Relaxed structures from a DFT study of interstitial B near the interface of SiO2 on Si3N4

They can include metastable forms and reference structures, such as a clean host or a free molecule. Learned potentials proposed many of the starting structures, and made any amorphous part.

A periodic cell (BH11N81O75Si97, charge -1), relaxed in r2SCAN:
265
Lattice="11.3 0 0 0 11.3 0 0.0291 0.0511 25.4063" pbc="T T T"
O 0.739 3.472 0.127
O 6.134 10.164 0.096
Si 6.833 8.678 0.243
O 10.546 10.611 0.246
Si 3.129 9.629 0.304
Si 9.372 2.011 0.421
O 8.993 5.874 0.401
N 1.769 6.467 0.35
N 10.644 7.87 0.395
B 11.007 3.025 0.842
O 4.988 5.958 0.808
N 4.162 8.366 0.821
N 1.603 9.238 0.867
Si 2.075 1.12 0.951
Si 6.113 4.817 1.081
N 3.503 11.183 1.124
N 8.16 2.982 1.218
Si 5.393 10.973 1.239
Si 3.458 3.824 1.318
Si 9.977 6.643 1.445
N 6.139 1.08 1.567
O 2.846 2.357 1.617
N 9.145 0.726 1.769
N 5.078 3.58 1.758
N 6.618 7.989 1.826
Si 10.622 11.144 1.815
Si 1.504 6.121 1.986
N 0.762 0.863 2.079
Si 7.698 1.53 2.074
N 11.174 5.578 2.075
N 2.616 4.875 2.329
N 7.137 5.271 2.396
Si 5.022 8.403 2.365
Si 10.883 3.957 2.62
Si 1.268 9.16 2.582
Si 5.462 2.194 2.727
Si 7.993 3.822 2.728
N 5.132 10.08 2.702
N 10.969 9.786 2.806
Si 7.413 6.91 2.938
N 9.142 7.176 2.895
H 10.228 9.116 2.991
Si 3.739 10.997 3.023
N 1.542 7.543 3.063
N 7.024 2.498 3.412
H 3.457 7.186 3.53
N 2.364 10.142 3.548
N 0.846 3.325 3.648
N 9.47 3.744 3.598
N 4.309 1.245 3.686
Si 0.768 1.62 3.742
N 4.386 7.542 3.704
Si 2.249 4.252 3.878
H 9.789 1.824 4.033
N 10.502 1.162 4.319
Si 9.736 6.798 4.541
N 6.79 7.289 4.535
N 2.398 5.691 4.726
Si 1.381 7.01 4.779
N 1.968 1.103 4.897
N 3.341 3.526 5.004
N 11.21 6.393 4.991
Si 3.499 1.878 5.139
N 8.544 5.557 5.06
Si 1.909 10.687 5.144
H 7.477 2.481 5.166
Si 5.234 7.196 5.157
Si 9.157 4.017 5.326
Si 10.312 0.302 5.739
N 0.342 10.371 5.682
N 9.112 7.884 5.786
N 8.142 2.739 5.908
Si 3.295 5.006 5.941
Si 7.795 6.801 5.862
N 4.864 5.667 6.024
H 10.916 5.052 6.206
N 2.048 7.756 6.23
N 3.152 10.182 6.24
N 8.938 10.72 6.284
H 5.614 10.721 6.424
N 10.327 4.256 6.509
N 5.15 8.294 6.557
N 4.2 1.573 6.698
Si 3.465 8.568 6.84
Si 9.269 9.1 6.885
Si 4.341 11.176 6.972
N 10.786 0.889 7.26
N 2.334 5.214 7.394
Si 5.819 5.286 7.424
N 7.041 6.547 7.37
Si 0.359 10.649 7.38
Si 7.536 2.53 7.497
N 6.113 3.563 7.624
Si 1.919 6.848 7.744
N 7.731 9.211 7.808
Si 8.026 10.939 7.765
N 6.844 0.916 7.919
Si 6.401 8.142 7.853
N 10.757 9.306 7.96
N 1.653 0.211 8.141
Si 4.728 2.586 8.095
Si 10.334 3.835 8.127
N 0.655 3.174 8.249
Si 0.569 1.517 8.382
N 3.257 7.731 8.375
N 8.993 2.768 8.463
Si 2.008 4.093 8.628
N 4.265 10.878 8.702
N 3.319 3.122 8.895
N 4.966 5.55 8.869
N 0.665 7.003 8.945
Si 5.715 0.409 9.242
N 8.928 11.239 9.197
Si 0.266 8.637 9.295
Si 2.632 10.99 9.428
N 10.281 4.913 9.48
Si 4.371 7.025 9.467
N 5.701 8.147 9.484
Si 9.444 1.546 9.59
H 5.355 4.988 9.618
N 5.148 1.895 9.725
N 1.722 9.581 9.872
N 11.13 1.321 9.962
H 9.391 4.931 9.956
N 1.739 4.848 10.169
Si 0.288 5.774 10.167
N 6.519 10.687 10.311
Si 3.608 2.32 10.423
N 2.454 1.014 10.668
Si 8.103 11.236 10.682
Si 5.93 9.164 10.844
N 10.927 8.716 10.893
N 8.479 1.645 10.993
H 8.818 7.075 11.032
N 3.911 6.501 11.056
Si 0.687 0.898 11.364
Si 2.954 5.038 11.358
Si 1.2 9.242 11.463
N 3.686 3.488 11.735
N 11.191 6.273 11.816
Si 9.998 7.564 11.758
O 7.101 8.781 11.943
N 4.521 9.19 11.915
N 8.746 10.813 12.248
Si 3.798 7.66 12.32
N 0.974 10.709 12.278
N 2.066 8.037 12.398
Si 9.116 1.228 12.505
N 10.825 1.641 12.606
O 2.251 5.433 12.786
Si 1.171 6.635 12.922
O 5.623 4.75 12.952
Si 7.487 9.978 13.018
N 6.126 11.092 13.051
Si 4.537 3.553 13.281
N 9.636 8.178 13.322
Si 4.654 10.26 13.317
H 10.219 8.985 13.53
O 3.302 11.138 13.522
O 5.419 2.26 13.63
O 8.063 1.685 13.688
N 4.678 7.071 13.768
Si 1.736 10.771 13.796
Si 6.028 5.979 13.925
O 7.475 6.77 13.895
Si 6.536 1.173 13.978
Si 0.149 1.913 14.152
O 1.196 3.131 14.26
O 0.849 6.904 14.506
Si 8.437 7.955 14.525
O 0.982 0.606 14.626
O 3.616 3.76 14.653
O 1.532 9.452 14.683
N 7.608 9.467 14.671
N 4.882 9.562 14.907
O 10.271 2.146 15.214
O 6.22 5.176 15.333
Si 4.54 7.936 15.259
O 6.426 0.553 15.493
Si 2.268 3.314 15.479
Si 1.544 8.04 15.455
Si 6.309 10.213 15.655
O 3.064 7.652 15.836
O 9.138 7.74 15.964
O 2.452 1.892 16.301
O 5.64 7.404 16.358
O 1.564 4.381 16.533
Si 6.335 5.966 16.736
Si 10.262 1.97 16.815
O 10.526 5.779 16.875
O 0.831 8.249 16.882
O 8.768 1.531 17.175
Si 9.315 6.777 17.25
O 0.112 0.944 17.28
O 6.135 9.988 17.267
Si 1.72 0.898 17.419
O 7.83 6.097 17.358
Si 0.23 4.654 17.471
O 2.006 10.572 17.512
O 10.601 3.346 17.552
O 5.466 5.102 17.751
Si 1.243 9.246 18.112
O 4.66 2.801 18.536
Si 7.981 1.79 18.555
O 7.276 3.249 18.576
O 6.841 0.706 18.726
O 9.675 7.511 18.661
O 11.115 9.701 18.74
Si 5.827 10.784 18.659
O 2.252 1.563 18.799
Si 5.808 3.914 18.784
O 4.379 0.176 18.863
O 0.572 5.052 18.981
O 2.11 8.373 19.2
Si 3.798 1.643 19.282
Si 9.997 8.842 19.546
O 9.057 1.516 19.719
O 8.581 9.582 19.774
O 6.055 9.83 19.956
O 5.808 4.66 20.207
O 3.844 6.53 20.241
Si 2.514 7.443 20.496
Si 0.764 4.936 20.593
O 3.847 2.052 20.84
O 1.882 3.791 20.782
Si 7.398 9.84 20.87
O 1.317 6.435 20.955
O 10.623 8.716 21.046
Si 4.858 5.594 21.127
Si 8.998 0.989 21.25
O 10.695 4.492 21.388
O 7.69 11.325 21.505
O 10.265 11.339 21.561
Si 3.099 3.232 21.694
O 2.891 8.445 21.727
O 4.058 4.51 22.016
O 5.805 6.546 22.006
O 7.304 8.708 22.025
O 9.02 2.379 22.067
Si 10.84 9.94 22.123
O 1.116 10.244 22.36
Si 10.107 3.493 22.566
Si 6.832 7.405 22.896
O 2.639 2.536 23.041
Si 2.167 9.178 22.96
O 11.299 2.62 23.186
O 8.116 6.494 23.309
O 10.089 9.448 23.462
O 1.528 4.713 23.555
O 9.309 4.281 23.752
O 1.237 8.13 23.781
Si 1.368 2.928 24.023
O 3.666 6.582 24.007
O 3.195 9.799 24.076
N 6.112 7.806 24.401
Si 8.327 5.353 24.462
Si 2.503 5.517 24.535
H 8.856 1.493 24.576
O 1.669 1.385 24.855
O 6.885 4.796 25.002
Si 4.698 7.167 25.124
Si 9.931 9.3 25.062
O 3.342 4.264 25.18
Si 1.003 7.944 25.368
O 8.385 9.054 25.36

A periodic cell (BH11N81O75Si97, charge -1), relaxed in r2SCAN:
265
Lattice="11.3 0 0 0 11.3 0 0.0291 0.0511 25.4063" pbc="T T T"
O 6.275 10.233 0.206
O 10.498 10.815 0.249
O 9.029 6.062 0.276
N 1.724 6.487 0.332
Si 6.897 8.733 0.28
Si 3.267 9.722 0.335
Si 9.101 2.506 0.359
O 10.266 3.658 0.449
N 10.732 7.991 0.428
O 5.195 5.789 0.765
N 1.676 9.335 0.83
N 4.191 8.307 0.858
N 7.696 3.169 0.992
Si 6.477 4.563 1.019
N 3.793 11.147 1.135
Si 1.251 2.507 1.176
B 0.002 4.095 1.168
Si 3.617 3.954 1.384
Si 9.967 6.756 1.387
Si 5.518 10.949 1.412
N 9.184 1.252 1.661
O 2.765 2.593 1.739
Si 10.569 0.186 1.757
N 5.166 3.541 1.803
N 6.265 1.017 1.905
N 11.164 5.403 1.944
N 6.649 8.06 1.851
Si 1.58 6.213 1.979
Si 7.675 1.887 2.127
N 0.559 1.293 2.152
N 2.73 5.038 2.377
Si 5.022 8.421 2.411
N 7.185 5.375 2.458
Si 1.204 9.297 2.502
N 10.922 10.047 2.668
Si 5.444 2.194 2.86
Si 7.467 7.023 2.926
N 9.211 7.229 2.887
N 5.146 10.046 2.888
Si 3.709 11.037 2.93
N 1.403 7.606 2.981
N 2.287 10.248 3.501
N 6.991 2.686 3.567
Si 7.672 4.286 3.641
H 3.643 6.874 3.554
H 10.629 9.992 3.636
N 4.235 1.278 3.726
Si 10.83 4.694 3.65
N 4.417 7.499 3.73
Si 0.634 1.8 3.845
N 0.792 3.533 3.828
N 9.388 3.85 3.876
Si 2.3 4.359 3.892
H 9.667 1.861 4.044
N 10.393 1.259 4.409
Si 10.189 7.562 4.429
N 11.037 6.032 4.648
N 6.9 7.292 4.568
Si 1.171 7.095 4.737
N 2.306 5.802 4.759
N 1.868 1.212 4.926
N 3.345 3.606 5.019
Si 3.43 1.934 5.135
Si 1.843 10.772 5.103
Si 5.296 7.21 5.17
H 7.621 2.087 5.316
N 7.697 4.926 5.283
Si 8.972 3.826 5.617
N 0.276 10.476 5.67
Si 10.189 0.349 5.802
Si 7.823 6.551 5.822
N 9.212 7.581 5.911
Si 3.241 5.095 5.958
N 4.827 5.697 6.027
N 8.269 2.315 6.083
N 3.067 10.174 6.205
N 1.874 7.755 6.276
N 8.907 10.592 6.287
H 10.569 5.236 6.405
H 5.547 10.726 6.377
N 5.105 8.298 6.555
N 4.125 1.566 6.691
N 9.963 4.507 6.782
Si 3.378 8.547 6.802
Si 9.244 8.964 6.909
Si 4.272 11.16 6.932
N 10.662 0.864 7.342
N 2.265 5.21 7.406
Si 5.823 5.231 7.373
N 7.025 6.506 7.353
Si 0.295 10.643 7.372
Si 7.471 2.396 7.605
N 6.087 3.487 7.599
Si 1.851 6.839 7.773
Si 6.373 8.074 7.835
N 7.724 9.112 7.825
Si 7.999 10.836 7.784
N 10.738 9.26 7.947
N 6.793 0.8 7.96
N 1.582 0.222 8.136
Si 4.657 2.557 8.074
N 0.532 3.201 8.239
Si 10.199 3.863 8.321
Si 0.491 1.524 8.394
N 3.213 7.705 8.356
N 8.903 2.749 8.589
Si 1.934 4.08 8.628
N 4.197 10.843 8.673
N 4.941 5.5 8.823
N 3.242 3.093 8.881
N 0.601 6.961 8.985
Si 5.642 0.346 9.244
N 8.891 11.169 9.222
Si 0.225 8.613 9.309
Si 4.343 6.979 9.428
Si 2.577 10.978 9.403
N 5.669 8.1 9.472
Si 9.406 1.473 9.624
H 5.345 4.96 9.582
N 5.087 1.853 9.696
N 10.21 4.893 9.683
N 1.679 9.565 9.864
N 11.095 1.308 9.985
N 1.702 4.814 10.192
Si 0.263 5.76 10.246
H 9.407 4.806 10.287
N 6.458 10.641 10.322
Si 3.567 2.301 10.409
N 2.416 0.995 10.666
Si 8.046 11.178 10.697
Si 5.891 9.11 10.835
N 10.905 8.696 10.912
N 8.435 1.576 11.024
N 3.889 6.478 11.033
H 8.804 7.05 11.102
Si 0.67 0.868 11.37
Si 2.94 5.02 11.355
Si 1.186 9.221 11.467
N 3.701 3.482 11.71
Si 9.989 7.555 11.805
N 11.184 6.268 11.886
O 7.056 8.73 11.948
N 4.487 9.172 11.907
N 8.72 10.742 12.247
Si 3.786 7.635 12.306
N 0.964 10.684 12.287
N 2.059 8.021 12.402
Si 9.102 1.152 12.518
N 10.799 1.593 12.609
O 2.259 5.426 12.795
O 5.674 4.754 12.928
Si 1.18 6.628 12.957
Si 7.447 9.934 13.012
N 6.107 11.07 13.044
Si 4.585 3.554 13.23
Si 4.623 10.254 13.3
N 9.646 8.186 13.362
H 10.21 9.011 13.547
O 3.286 11.158 13.515
O 5.465 2.26 13.575
O 8.088 1.609 13.729
N 4.687 7.055 13.755
Si 1.726 10.766 13.805
Si 6.049 5.975 13.925
O 7.5 6.767 13.937
Si 6.536 1.147 13.969
Si 0.167 1.909 14.123
O 1.304 3.051 14.105
O 0.872 6.902 14.54
O 0.926 0.569 14.646
O 3.676 3.771 14.604
Si 8.444 7.974 14.557
O 1.582 9.441 14.69
N 7.577 9.46 14.67
N 4.85 9.558 14.89
O 10.362 2.319 15.209
Si 4.546 7.927 15.241
O 6.223 5.173 15.342
Si 2.306 3.312 15.366
O 6.384 0.548 15.486
Si 1.574 8.04 15.477
Si 6.28 10.205 15.634
O 3.088 7.624 15.854
O 9.154 7.832 16.003
O 2.468 1.915 16.232
O 5.681 7.43 16.322
O 1.556 4.403 16.357
Si 6.377 6.002 16.721
Si 10.306 2.091 16.802
O 10.551 5.846 16.833
O 0.861 8.283 16.899
O 8.789 1.686 17.101
O 6.134 9.981 17.244
O 0.118 1.023 17.265
O 7.877 6.13 17.335
Si 9.35 6.838 17.26
Si 1.728 0.956 17.371
Si 0.297 4.732 17.366
O 2.003 10.635 17.485
O 10.672 3.435 17.593
O 5.522 5.193 17.786
Si 1.261 9.309 18.107
O 4.716 2.88 18.445
Si 8.023 1.848 18.505
O 6.885 0.754 18.612
O 7.323 3.306 18.629
Si 5.854 10.844 18.593
O 2.289 1.65 18.731
O 9.712 7.552 18.687
O 11.132 9.749 18.743
O 4.408 0.251 18.755
Si 5.854 3.983 18.79
O 0.799 5.195 18.815
Si 3.847 1.718 19.168
O 2.169 8.479 19.19
O 9.132 1.497 19.621
Si 10.018 8.9 19.569
O 8.592 9.625 19.787
O 6.062 9.943 19.922
O 5.816 4.702 20.228
O 3.894 6.614 20.23
Si 0.838 5.057 20.427
Si 2.574 7.546 20.48
O 3.93 2.138 20.726
O 1.919 3.891 20.723
Si 7.393 9.957 20.849
O 1.366 6.528 20.899
O 10.704 4.638 21.104
Si 4.894 5.682 21.133
O 10.65 8.821 21.072
Si 9.04 1.076 21.184
O 7.71 0.152 21.442
O 10.291 0.143 21.607
Si 3.17 3.298 21.565
O 2.943 8.529 21.72
O 9.006 2.535 21.89
O 4.056 4.589 22.002
O 5.829 6.635 22.015
O 7.218 8.89 22.039
Si 10.888 10.037 22.159
Si 10.079 3.692 22.306
O 1.172 10.323 22.388
O 2.651 2.538 22.875
O 11.307 2.827 22.875
Si 6.827 7.557 22.897
Si 2.243 9.253 22.981
O 8.204 6.753 23.184
O 9.374 4.556 23.468
O 10.169 9.551 23.513
Si 1.37 3.089 23.672
O 1.489 4.759 23.68
O 1.317 8.17 23.765
O 3.747 6.583 24.073
O 3.283 9.844 24.082
Si 8.403 5.572 24.288
H 9.206 1.938 24.443
N 6.164 7.865 24.439
Si 2.577 5.569 24.593
O 7.01 4.959 24.804
O 1.279 2.191 25.001
Si 9.985 9.432 25.119
O 3.318 4.285 25.236
Si 4.836 7.093 25.222
Si 1.077 8.044 25.358
O 8.462 9.067 25.39

A periodic cell (BH11N81O75Si97, charge +2, net moment 1 μB), relaxed in r2SCAN:
265
Lattice="11.3 0 0 0 11.3 0 0.0291 0.0511 25.4063" pbc="T T T"
O 9.481 5.482 0.108
O 6.055 10.229 0.067
N 1.648 6.388 0.158
Si 6.829 8.774 0.214
Si 3.141 9.7 0.232
O 10.561 10.716 0.209
N 10.605 7.963 0.374
Si 9.459 2.379 0.53
O 10.714 3.45 0.612
B 10.398 4.771 0.784
O 5.058 5.987 0.778
N 4.125 8.381 0.791
N 1.601 9.301 0.763
Si 2.082 1.319 0.985
N 3.472 0.004 1.066
Si 6.251 4.903 1.068
Si 5.388 11.063 1.234
N 8.146 3.174 1.276
Si 3.586 3.925 1.313
N 6.209 1.129 1.606
N 9.288 1.033 1.724
O 2.883 2.51 1.692
Si 10.655 11.284 1.741
N 5.183 3.666 1.777
Si 1.462 6.059 1.773
N 6.63 8.104 1.827
N 11.031 5.484 1.93
Si 10.518 7.346 1.993
N 0.782 0.984 2.065
Si 7.745 1.668 2.073
N 2.664 4.995 2.276
Si 4.993 8.455 2.338
N 7.247 5.437 2.395
Si 1.233 9.237 2.457
N 0.929 7.516 2.576
N 10.895 9.827 2.666
N 5.062 10.138 2.66
Si 5.506 2.251 2.761
Si 8.011 3.966 2.839
Si 7.441 7.084 2.977
Si 3.685 11.064 2.996
N 9.197 7.343 3.078
N 7.067 2.588 3.442
Si 10.936 4.615 3.535
H 3.591 6.964 3.527
N 2.325 10.115 3.492
H 10.624 9.844 3.646
N 4.312 1.305 3.668
Si 0.738 1.721 3.727
N 0.87 3.462 3.684
N 4.376 7.583 3.691
N 9.463 3.833 3.76
Si 2.333 4.355 3.844
H 9.77 1.881 4.042
N 10.487 1.218 4.316
N 11.131 5.979 4.627
N 6.814 7.457 4.603
N 2.363 5.821 4.695
Si 9.644 6.747 4.666
N 1.963 1.122 4.812
Si 1.236 7.067 4.942
N 3.356 3.607 4.978
Si 3.479 1.932 5.127
N 8.392 5.571 5.113
Si 1.861 10.689 5.111
H 7.424 2.436 5.235
Si 5.22 7.292 5.192
Si 8.995 4.038 5.502
N 0.282 10.402 5.637
Si 10.265 0.341 5.754
N 8.078 2.69 5.981
Si 3.253 5.09 5.961
N 4.832 5.725 6.019
Si 7.745 6.861 5.962
N 9.261 7.741 5.983
N 3.055 10.134 6.223
H 5.522 10.742 6.323
N 8.915 10.688 6.269
N 1.861 7.693 6.441
H 10.818 5.037 6.452
N 5.049 8.324 6.609
N 4.125 1.571 6.675
N 10.13 4.34 6.699
Si 3.348 8.539 6.936
Si 4.264 11.155 6.937
Si 9.278 9.101 6.962
N 10.744 0.891 7.263
N 2.271 5.175 7.395
Si 5.758 5.278 7.444
N 6.966 6.56 7.42
Si 0.326 10.648 7.37
Si 7.452 2.49 7.575
N 6.042 3.547 7.617
N 7.678 9.187 7.763
Si 7.966 10.924 7.756
N 6.768 0.875 7.901
Si 1.874 6.78 7.915
Si 6.325 8.15 7.911
N 10.744 9.307 7.976
N 1.612 0.205 8.127
Si 4.656 2.561 8.1
N 0.57 3.169 8.272
Si 10.233 3.803 8.293
Si 0.518 1.502 8.414
N 8.909 2.719 8.53
N 3.223 7.677 8.462
Si 1.948 4.057 8.657
N 4.207 10.837 8.658
N 3.251 3.08 8.898
N 4.91 5.513 8.887
N 0.57 6.954 9.017
Si 5.65 0.358 9.237
N 8.858 11.196 9.192
Si 0.221 8.619 9.34
Si 2.579 10.966 9.429
Si 4.358 6.981 9.539
N 5.664 8.121 9.522
Si 9.39 1.482 9.634
N 10.217 4.845 9.643
H 5.279 4.911 9.617
N 5.092 1.853 9.699
N 1.679 9.554 9.872
N 11.082 1.262 9.971
N 1.718 4.835 10.185
H 9.36 4.849 10.178
Si 0.241 5.73 10.267
N 6.457 10.647 10.305
Si 3.568 2.287 10.437
N 2.412 0.982 10.655
Si 8.043 11.182 10.7
N 10.9 8.694 10.928
Si 5.88 9.137 10.892
N 8.429 1.584 11.024
N 3.904 6.455 11.104
H 8.802 7.049 11.069
Si 0.65 0.844 11.386
Si 2.937 5 11.394
Si 1.189 9.201 11.49
N 3.69 3.457 11.727
Si 9.973 7.543 11.807
N 11.16 6.245 11.885
O 7.067 8.734 11.95
N 4.476 9.165 11.941
N 8.721 10.743 12.236
N 0.98 10.669 12.292
Si 3.782 7.624 12.365
N 2.046 7.987 12.406
Si 9.098 1.152 12.525
N 10.799 1.581 12.602
O 2.223 5.385 12.811
O 5.642 4.732 12.936
Si 1.157 6.597 12.968
Si 7.467 9.922 13.032
N 6.114 11.045 13.058
Si 4.578 3.521 13.264
Si 4.624 10.243 13.345
N 9.626 8.164 13.358
O 3.281 11.141 13.547
O 5.464 2.228 13.58
H 10.204 8.973 13.568
O 8.087 1.595 13.736
N 4.67 7.035 13.788
Si 1.722 10.736 13.828
Si 6.029 5.944 13.939
O 7.475 6.739 13.926
Si 6.539 1.125 13.991
Si 0.162 1.875 14.131
O 1.319 2.991 14.111
O 0.853 6.867 14.545
O 3.67 3.719 14.633
Si 8.431 7.926 14.559
O 0.886 0.518 14.653
O 1.574 9.399 14.693
N 7.594 9.431 14.678
N 4.858 9.53 14.917
O 10.357 2.285 15.211
O 6.2 5.132 15.346
Si 4.54 7.901 15.281
Si 2.307 3.23 15.391
O 6.393 0.513 15.503
Si 1.561 7.998 15.484
Si 6.3 10.169 15.643
O 3.075 7.6 15.878
O 9.146 7.74 15.992
O 2.465 1.818 16.236
O 1.543 4.296 16.395
O 5.668 7.381 16.353
Si 6.354 5.943 16.733
Si 10.286 1.995 16.795
O 10.534 5.725 16.802
O 0.833 8.208 16.902
O 8.764 1.562 17.051
Si 9.338 6.721 17.228
O 6.174 9.902 17.243
O 0.103 0.928 17.254
O 7.858 6.044 17.336
Si 1.712 0.862 17.371
Si 0.263 4.617 17.374
O 1.997 10.54 17.5
O 10.637 3.324 17.624
O 5.497 5.131 17.801
Si 1.266 9.21 18.112
Si 7.986 1.749 18.443
O 4.699 2.775 18.387
O 6.848 0.668 18.648
O 7.305 3.215 18.558
Si 5.842 10.737 18.589
O 4.39 0.127 18.739
O 2.281 1.55 18.735
Si 5.835 3.877 18.743
O 9.732 7.409 18.661
O 0.739 5.096 18.837
O 11.149 9.639 18.782
Si 3.851 1.608 19.122
O 2.175 8.342 19.185
Si 10.019 8.75 19.528
O 9.102 1.396 19.556
O 8.592 9.478 19.735
O 6.045 9.799 19.905
O 5.799 4.535 20.222
O 3.952 6.52 20.283
Si 0.864 4.916 20.427
Si 2.595 7.416 20.461
O 3.991 2.028 20.686
O 1.961 3.758 20.689
Si 7.395 9.789 20.789
O 1.417 6.374 20.929
Si 9.022 0.888 21.078
Si 4.927 5.53 21.14
O 10.619 8.628 21.056
O 10.782 4.426 21.186
O 7.714 11.268 21.415
O 10.298 11.278 21.448
Si 3.212 3.166 21.516
O 2.943 8.427 21.705
O 9.056 2.285 21.879
O 4.059 4.465 22.035
O 7.276 8.691 21.981
O 5.914 6.4 22.084
Si 10.856 9.901 22.051
Si 10.098 3.439 22.296
O 1.13 10.25 22.297
O 2.678 2.365 22.809
Si 6.874 7.416 22.886
Si 2.194 9.199 22.882
O 11.271 2.622 23.073
O 9.179 4.259 23.348
O 8.235 6.654 23.385
O 10.115 9.495 23.441
Si 1.432 2.858 23.675
O 1.505 4.533 23.678
O 1.248 8.155 23.709
O 3.698 6.572 23.984
O 3.206 9.846 24.012
Si 8.439 5.322 24.273
N 6.133 7.862 24.386
Si 2.574 5.471 24.459
H 9.337 1.883 24.596
O 1.562 1.867 24.977
O 7.027 4.925 24.995
Si 9.913 9.407 25.022
Si 4.734 7.199 25.093
O 3.415 4.273 25.167
Si 0.978 7.978 25.275
O 8.368 9.246 25.377
